Pb2Al2Te5 [P-3m1] (element: Te) was studied in r2SCAN, where its average screening contribution to the Te 3d5/2 shift equals 0.75 eV.